DFT results

[r²SCAN+rVV10] SrVZnF₆(112̄0) surface (P312), 8.1 Å film: ionization energy = 3.8 eV